{"formula": "Nb3CN2", "sg": "P6322", "xc": "SCAN", "remark": "doubtful: it includes the strain energy of another functional's geometry", "E_mix (ref. NbN and NbC, both P63/mmc) [meV atom⁻¹]": -13.70}